Crystal  Space group  Case  Method  Remark  Result
hexagonal HNiOCl(11-20)  P6_3mc, #186  6.6 Å thick film  PBEsol+DMFT  -  long-time d-shell moment in the paramagnet (maximum over sites) 1.886 μB; largest instantaneous d-electron local moment 1.917 μB
monoclinic CrAs2(100)  C2/m, #12  7.6 Å thick film  PBEsol+DMFT  -  long-time d-shell moment in the paramagnet (maximum over sites) 1.785 μB; largest instantaneous d-electron local moment 2.569 μB
tetragonal MnHgC4N4Se4  I-4, #82  substitutional silicon impurity at the carbon site, 1 in every 8 substituted  PBEsol+DMFT  -  long-time d-shell moment in the paramagnet (maximum over sites) 4.670 μB; largest instantaneous d-electron local moment 4.707 μB
monoclinic PtPdSeS3  Cm, #8  -  PBEsol+DMFT  -  long-time d-shell moment in the paramagnet (maximum over sites) 0.000 μB; largest instantaneous d-electron local moment 1.003 μB
orthorhombic ScPd4Au(100)  Cmmm, #65  4.0 Å thick film  PBEsol+DMFT  -  long-time d-shell moment in the paramagnet (maximum over sites) 0.009 μB; largest instantaneous d-electron local moment 0.609 μB; QP mass enhancement 1.008
hexagonal Mg6CoSn2  P-62m, #189  -  PBEsol+DMFT  -  long-time d-shell moment in the paramagnet (maximum over sites) 0.198 μB; largest instantaneous d-electron local moment 1.255 μB
NaLiTiTeO6  R3  -  PBEsol+DMFT  -  long-time d-shell moment in the paramagnet (maximum over sites) 0.000 μB; largest instantaneous d-electron local moment 1.156 μB
MnCoPt2Ni2  P2/m  -  PBEsol+DMFT  -  long-time d-shell moment in the paramagnet (maximum over sites) 3.739 μB; largest instantaneous d-electron local moment 3.866 μB
hexagonal Ti4ZnInO2  P-6m2, #187  -  PBEsol+DMFT  -  long-time d-shell moment in the paramagnet (maximum over sites) 0.246 μB; largest instantaneous d-electron local moment 1.639 μB
rhombohedral Cr3GaHfSe8  R3m, #160  -  PBEsol+DMFT  -  long-time d-shell moment in the paramagnet (maximum over sites) 3.250 μB; largest instantaneous d-electron local moment 3.459 μB
CrFe4Al6  Immm  -  PBEsol+DMFT  -  long-time d-shell moment in the paramagnet (maximum over sites) 3.358 μB; largest instantaneous d-electron local moment 3.595 μB
orthorhombic Rb2CoS2  Ibam, #72  substitutional phosphorus impurity at the sulfur site, with 12.5% phosphorus  PBEsol+DMFT  not the ground state  long-time d-shell moment in the paramagnet (maximum over sites) 2.028 μB; largest instantaneous d-electron local moment 2.157 μB